* aqueous-phase conversion of [Ta(C2H3O2)(OH)5]⁻ to [TaO(C2H3O2)2(OH)2(H2O)]⁻ by C2H4O2 with release of H2O, ligand, in any protonation state: acetate: PBE0-D3(BJ)/SMD//B3LYP-D4 with 12 explicit outer waters (remark: not checked against measurements, and ωB97M-V/SMD's mean absolute error on binding constants is 2.5 log units) log10(K_eq) at T = 25 °C 1.7